Computed values

AM05 predicts that SrAgO2 (P4/mmm) (remark: doubtful: it includes the strain energy of another functional's geometry) has a formation energy of -1.6 eV/atom.
GAM predicts that monoclinic Sn5SeTe4 (C2/m) has a formation energy of -0.2 eV/atom.
DFT-PBEsol predicts that BaZnSiGe2 (I4mm) has a formation energy of -0.4 eV/atom.
DFT-PBEsol predicts that dolomite-type BaB2TiO6 has a formation energy of -2.9 eV/atom.
PET-OMAD-S+D3(BJ) (machine-learned potential) predicts that cubic VAg3Te4 (P-43m) has a formation energy of 0.1 eV/atom.
DFT-HSE06 predicts that tetragonal GaNbSc (P4/nmm) has a formation energy of -0.5 eV/atom.
DFT-r2SCAN gives rhombohedral ZnCd3Se2Te2 (R3m) a formation energy of -0.6 eV/atom.
PET-OMat-S (machine-learned potential) gives cubic CaBa3 (Fm-3m) a formation energy of 0.0 eV/atom.